First-principles data

ωB97M-V//r2SCAN+rVV10 gives the etch reaction MnCl2(s) + iPrOH(g) → MnCl(OiPr)(g) + HCl(g) of MnCl₂ in its bulk form (space group R-3m) (remark: only r2SCAN+rVV10 has a lab check's verdict) an overall reaction energy per atom removed of 3.35 eV.